Mo2WS3Te3, two-dimensional (2D) nanosheet by DFT (PBEsol) (remark: doubtful) → electron affinity 4.84 eV
orthorhombic ordered Ge0.5Si0.5O2 in Cmmm, (100)-oriented surface, film thickness 12.1 Å by WC → electron affinity 5.29 eV
orthorhombic MgSn3O4 in Pmm2, two-dimensional (2D) nanosheet, thickness of 2 layers by HSE06 hybrid DFT (remark: doubtful) → electron affinity 3.48 eV
Janus SnSSe in P3m1, two-dimensional (2D) nanosheet, thickness of 4 layers by PBE+rVV10L (remark: doubtful) → electron affinity 5.92 eV
trigonal MnZnSe2 in P3m1, (11-20)-oriented surface, film thickness 6.1 Å by DFT (PBEsol) → electron affinity 4.62 eV
thortveitite-type indium digermanate, (110)-oriented surface, film thickness 15.7 Å by DFT (PBE) → electron affinity 5.62 eV
rhombohedral ZnBi2Se4 in R-3m, two-dimensional (2D) nanosheet, thickness of 2 layers by PBEsol+D3 → electron affinity 4.82 eV
orthorhombic Al3Sb2P in Cmc2_1, (100)-oriented surface, film thickness 12.5 Å by DFT (PBEsol) → electron affinity 4.00 eV